Simulation summary

Compound; Space group; Case; Functional; Remark; Phonon thermal conductivity at room temperature with defect-induced force-constant changes but no mass difference [W m⁻¹ K⁻¹]
wurtzite gallium nitride; P6₃mc, #186; Re-on-Ga substitution, q = +2, S = 2/2, n_def = 1×10²⁰ cm⁻³, without phonon–carrier scattering, orientational average; HSE06 (partly with r2SCAN force constants) + T-matrix and Boltzmann transport; "the same calculation in r2SCAN missed its lab check on dopants that give free carriers; the defect's scattering is probably a little low; leaves out scattering by the defect's spin or reorientation; from a small supercell, whose images affect the defect strongly"; 155